DFT results

Compound & Symmetry & Case & expt. & Functional & Remark & Result \\
\hline
Mg2O4Si & No. 227 & +1% biaxial strain in the (110) plane & unstrained Mg2O4Si (forsterite, Pnma): band gap 8.7 eV (300 K, normal-incidence specular reflectance) & DFT (r2SCAN) & - & calculated energy band gap 5.7 eV \\
Ba2LaNbO6 & No. 12 & +2% uniaxial strain along [010], other dimensions held & - & r2SCAN+D3(BJ) & - & min. optical phonon freq. at Γ (imag. as negative) 49.75 cm⁻¹; mean electronic dielectric constant ε_∞ 4.480; static refractive index n(0) averaged over directions 2.116 \\
CrRu2Ga & Fm-3m & - & - & DFT (LDA) & - & cell volume per atom 13 Å^3/atom \\
Hf3O8Sn & No. 71 & - & - & DFT-PBEsol & - & min. optical phonon freq. at Γ (imag. as negative) 56.09 cm⁻¹; mean electronic dielectric constant ε_∞ 4.708; static refractive index n(0) averaged over directions 2.170 \\
RbKAu2C4 & I4/mmm & - & - & TM & - & orientationally averaged effective hole mass (harmonic average) 0.727 m₀ \\
Br5FPtTl2 & No. 107 & - & - & DFT-PBEsol & - & G_Hill 8.20 GPa; E_VRH 21.38 GPa; c11 29.20 GPa; c12 11.10 GPa; c13 14.93 GPa \\
Ba2Pd3P & Pmm2 & - & - & PET-OMat-S (machine-learned potential) & - & heat of formation -0.7 eV per atom \\
SrAg5 & F-43m & at 1.5 GPa & - & HISS & - & calculated energy band gap 0.0 eV \\
WC-type NNb & No. 187 & +4.5% shear strain between [11-20] and [1-100] & - & DFT-PBEsol & - & density of states within about 0.2 eV of the Fermi energy 0.108 states/eV per atom; ρ × λ (directional average) 51.62 10⁻¹⁶ Ω m²; strain energy per atom 12.79 meV atom⁻¹; shear stress component 8.773 GPa \\
Cs2SnCl2I2 & I4/mmm & -0.8% biaxial strain in the (100) plane & - & PET-OMAD-S+D3(BJ) (machine-learned potential) & without LO-TO splitting & highest Γ-point phonon frequency 133 cm⁻¹ \\
Al3Cu2Sc2ZnZr & No. 38 & - & - & hybrid DFT (HSE06) & - & calculated energy band gap 0.0 eV \\
HfO2 & P42/nmc & +5.4% shear strain between [001] and [110] & - & MS-B86bl & - & strain energy per atom -0.227 meV atom⁻¹; shear stress component 0.045 GPa \\
AlGa5Sb6 & No. 156 & - & - & PET-OMAD-S+D3(BJ) (machine-learned potential) & - & cell volume per atom 28 Å^3/atom \\
CrTi2SiC4 & P3m1 & - & - & hybrid DFT (HSE06) & - & heat of formation 0.0 eV per atom \\
Cu2LaO2ScTe2 & No. 99 & on the lattice of LaYCu2O2Te2 & - & hybrid DFT (HSE06) & - & average nearest-neighbor distance 2.449 Å; mean distance between the scandium site and the 4 closest atoms 2.176 Å \\
AlAsO4 & No. 63 & - & - & DFT (r2SCAN) & doubtful & orientationally averaged effective hole mass (harmonic average) 2.722 m₀ \\